RbCo2Se2 [I4/mmm, tetragonal], (101) slab, t_film = 7.4 Å by PBEsol => density of states within about 0.2 eV of the Fermi level 0.820 states/eV per atom, largest spin moment on one atom 0.000 μB
Fe2ZnAl [I-4m2, tetragonal], (100) slab, t_film = 7.2 Å by vdW-DF2 => density of states within about 0.2 eV of the Fermi level 0.719 states/eV per atom, spin polarisation near the Fermi level -50.40 %, largest spin moment on one atom 2.543 μB
MgZr2Au3, (101) surface slab, thickness ≈ 12 Å, indexed as {301} in the underlying tetragonal cell, Hg substituted for the outermost Au by HSE06 => density of states within about 0.2 eV of the Fermi level 0.624 states/eV per atom
Pd8Cu, (110) surface slab, ~12 Å thick ({100} of the parent cubic lattice), outermost Pd replaced by Au by LDA => density of states within about 0.2 eV of the Fermi level 1.120 states/eV per atom
Sc5Sb4S [I4/mmm, tetragonal], (110) slab, t_film = 8.6 Å by r2SCAN => density of states within about 0.2 eV of the Fermi level 0.306 states/eV per atom
La5Ga4Al [P4/mmm], (101) surface, 10.9 Å film by vdW-DF2 => density of states within about 0.2 eV of the Fermi level 0.864 states/eV per atom
YbAuIn [P-62m, hexagonal], (10-10) slab, t_film = 20.2 Å by PBEsol (remark: doubtful) => density of states within about 0.2 eV of the Fermi level 1.854 states/eV per atom
Y6PtZn5 [Cmmm, orthorhombic], (010) slab, t_film = 14.9 Å by HSE06 => density of states within about 0.2 eV of the Fermi level 0.501 states/eV per atom
La2Rh2In [P4/mbm, tetragonal], (100) slab, t_film = 3.8 Å by HSE06 => density of states within about 0.2 eV of the Fermi level 0.598 states/eV per atom
La3Ti2N6 [I4/mmm, tetragonal], (101) slab, t_film = 11.6 Å by r2SCAN => density of states within about 0.2 eV of the Fermi level 0.358 states/eV per atom
Au3InSbBi [P2_1/m, monoclinic], (001) slab, t_film = 8.8 Å by rev-vdW-DF2 => density of states within about 0.2 eV of the Fermi level 0.397 states/eV per atom
Sc5AsTe5 [C2/m, monoclinic], (100) slab, t_film = 6.0 Å by PBEsol => density of states within about 0.2 eV of the Fermi level 0.727 states/eV per atom
Ca2Zn3 [Immm, orthorhombic], (100) slab, t_film = 6.6 Å by PBEsol => density of states within about 0.2 eV of the Fermi level 0.668 states/eV per atom
IrAg2Zn8 [Immm, orthorhombic], (001) slab, t_film = 17.0 Å by MVS => density of states within about 0.2 eV of the Fermi level 0.300 states/eV per atom
K2IrO4 [C2/m] by r2SCAN => density of states within about 0.2 eV of the Fermi level 0.414 states/eV per atom, spin polarisation near the Fermi level 98.92 %, largest spin moment on one atom 0.410 μB
YPtAg, (010) surface slab, film thickness ~14 Å, plane indexed on the ordered lattice, Nd replacing the outermost Y atoms by PBEsol (remark: doubtful) => density of states within about 0.2 eV of the Fermi level 2.338 states/eV per atom, spin polarisation near the Fermi level 80.06 %
PtNiCu2Al6 [Cm, monoclinic], (010) slab, t_film = 4.1 Å by MS0 => density of states within about 0.2 eV of the Fermi level 0.492 states/eV per atom
BaRh2Sb [R-3m], (10-10) surface, 7.8 Å film by r2SCAN+rVV10 (remark: doubtful: the average over energy may be far from the value at the Fermi level itself, and can even change the other way) => density of states within about 0.2 eV of the Fermi level 0.498 states/eV per atom
La2Sb [I4/mmm, tetragonal], (100) slab, t_film = 9.1 Å by WC => density of states within about 0.2 eV of the Fermi level 1.314 states/eV per atom
MgNi5, (010) film, about 11 Å thick by LDA => density of states within about 0.2 eV of the Fermi level 1.505 states/eV per atom, spin polarisation near the Fermi level -62.61 %, largest spin moment on one atom 0.478 μB
AuAg4Sn, (010) surface slab, film thickness ~9 Å, plane indexed on the ordered lattice, In replacing the outermost Sn atoms by HSE06 => density of states within about 0.2 eV of the Fermi level 0.309 states/eV per atom
uranium trisilicide (USi3) [Pm-3m, cubic] by PBEsol => density of states within about 0.2 eV of the Fermi level 0.770 states/eV per atom, mean Fermi velocity 4.402 10⁵ m/s
BaAgCuSb2, (100) film, about 7 Å thick (on the ordered crystal's own axes), with Co for the outermost Cu by PBEsol => density of states within about 0.2 eV of the Fermi level 0.693 states/eV per atom, spin polarisation near the Fermi level 1.75 %, largest spin moment on one atom 0.387 μB
Y4ScCu5 [P4/mmm, tetragonal] by HSE12s => density of states within about 0.2 eV of the Fermi level 0.526 states/eV per atom